[HSE06 hybrid DFT] Al2NiIr2MnTi2 in P-4m2, Ru_Ir (site 1 of 2), substitution level 1/8: substitution energy = 0.81 eV
[HSE06 hybrid DFT] AuRuTi2 in P4/mmm, Ta_Ti, substitution level 1/16 (remark: doubtful: the cells may differ in a second way, such as a distortion that only some of them made, so their differences needn't come from the stated change): substitution energy = 0.31 eV
[HSE06 hybrid DFT] ordered Mg0.5Hg0.25Zn0.25Te in Pm, Bi_Te (next to 1 Hg, 1 Mg and 2 Zn), substitution level 1/16: substitution energy = 2.12 eV
[PET-MAD-S 1.6 (machine-learned potential)] Al3FeLa3Si2 in P31m, As_Si, substitution level 1/6: substitution energy = -1.23 eV
[r2SCAN+D4] BaH2O7Cl2 in C2/c, Te_Cl, substitution level 1/4: substitution energy = -1.84 eV
[PET-OMat-S (machine-learned potential)] SnC2O4 in C2/c, Si_C, substitution level 1/12 (remark: doubtful: it includes the strain energy of another functional's geometry): substitution energy = -1.30 eV
[HSE06 hybrid DFT] Pd2AuGa2 in P4/mbm, Zn substituting for Au, 1 in 6 (remark: doubtful: it includes the strain energy of another functional's geometry): substitution energy = -0.05 eV
[r2SCAN meta-GGA] chalcopyrite ZnSnN2 in I-42d, As substituting for N, 1 in 16: substitution energy = 1.50 eV
[DFT-LDA] Co3Si in P63/mmc, Sb substituting for Co, 1 in 18 (remark: doubtful: it includes the strain energy of another functional's geometry): substitution energy = 2.21 eV
[BEEF-vdW] Mn2CoAl in F-43m, Hg substituting for Al, 1 in 8 (remark: doubtful: it includes the strain energy of another functional's geometry): substitution energy = 2.18 eV
[HSE06 hybrid DFT] Ru3Ti2Sc in P4/mmm, Ni_Ru (next to 6 Ru and 8 Ti), substitution level 1/12: substitution energy = 1.04 eV
[DFT (PBEsol)] BiHg4S2Cl5 in P2_1, Cd_Hg (site 2 of 4), substitution level 1/8: substitution energy = -0.79 eV
[DFT (PBEsol)] K2PbZrTe4 in P2/m, Lu substituting for Zr, 1 in 4 (remark: doubtful): substitution energy = -0.71 eV
[DFT (PBEsol)] PtNi3La2Ge4 in C222, Si_Ge (site 1 of 3), substitution level 1/12: substitution energy = -0.23 eV
[HSE06 hybrid DFT] GaAl5As4Sb2 in P2, Be substituting for Al (site 1 of 3), 1 in 10: substitution energy = 1.50 eV
[PET-OMat-S (machine-learned potential)] C38-type AlMnGe, Li_Al, substitution level 1/8: substitution energy = 0.03 eV
[r2SCAN meta-GGA] VSi2 in P3_212, Pb_V, substitution level 1/9: substitution energy = 7.39 eV
[r2SCAN meta-GGA] AgTi2 in I4/mmm, Sb_Ti, substitution level 1/18: substitution energy = -0.48 eV
[r2SCAN+D3(BJ)-ATM] Si6C5Ge in C222, B_C (site 3 of 3), substitution level 1/20 (remark: doubtful: it includes the strain energy of another functional's geometry): substitution energy = 0.86 eV
[HSE06 hybrid DFT] A15 AuTa3 in Pm-3n, Y_Ta, substitution level 1/24: substitution energy = 0.52 eV
[DFT (PBEsol)] ordered ZnS0.5Se0.25Te0.25 in P-4m2, O_S, substitution level 1/8: substitution energy = -0.36 eV
[r2SCAN+SOC] Au2YMg in P6_3/mmc, Li_Mg, substitution level 1/8: substitution energy = 0.24 eV
[r2SCAN meta-GGA] AuIr3Y2Si4 in C222, Ge_Si (site 2 of 3), substitution level 1/12 (remark: doubtful: it includes the strain energy of another functional's geometry): substitution energy = 0.67 eV
[optB88-vdW] Bi3Se4 in R-3m, Br_Se (6-fold site), substitution level 1/16 (remark: doubtful: it includes the strain energy of another functional's geometry): substitution energy = -0.02 eV